formula  system  theory  shortest Cu–Cu bond length [Å]  longest Cu–Cu bond length [Å]  bond length between surface Cu and adsorbate O [Å]
clean Cu(111) surface  surface Cu atom (bonded to 9 Cu, and to O of the adsorbate; 0.1 Å above the adsorbate-free surface's top heavy atom; one of 2 alike) beside intact adsorbed hexafluoroacetylacetone (enol), 1.14 nm⁻² coverage  r2SCAN+rVV10  2.51  2.61  2.06